Simulation summary

PBEsol ΔSCF on r²SCAN+rVV10 geometries gives a surface N atom (bonded to 2 H and Si, and to Hf of the adsorbate; 0.1 Å above the adsorbate-free surface's top heavy atom) beside the adsorbed product of the step N-Hf(NH2)(NEtMe)2* + NH3 → N-Hf(NH2)2(NEtMe)* + HNEtMe (earlier: Hf(NEtMe)4 binds at N-H and loses NEtMe as HNEtMe, then NH3 replaces the grafted group's NEtMe with NH2, releasing HNEtMe) on β-Si3N4(0001) (6.0 NH2/nm², 6.0 NH/nm²) (adsorbed at a surface density of 0.67 × 10¹⁴ per cm²) (remark: its lab check passed, but had no case like this; the product may have lower forms) a N 1s binding energy (referenced to the vacuum level of the adsorbate-free surface, calibrated to one measured line) of 402.63 eV and a N 1s CLS relative to the substrate component of 2.07 eV. HSE06 ΔSCF on r²SCAN+rVV10 geometries predicts that an N atom (in C7H13HfN2; bonded to 2 H and Hf; accepting an H bond from O) of the adsorbed product of the step O-Hf(C5H5)(NMe2)2* + NH3 → O-Hf(C5H5)(NH2)(NMe2)* + HNMe2 (earlier: HfCp(NMe2)3 binds at O-H and loses NMe2 as HNMe2) on α-cristobalite SiO2(101) with 4.9 Q³ silanols/nm² (adsorbed at a surface density of 0.61 × 10¹⁴ per cm²) (remark: its lab check passed, but had no case like this; the product may have lower forms) has a N 1s binding energy (referenced to the vacuum level of the adsorbate-free surface, calibrated to one measured line) of 403.82 eV.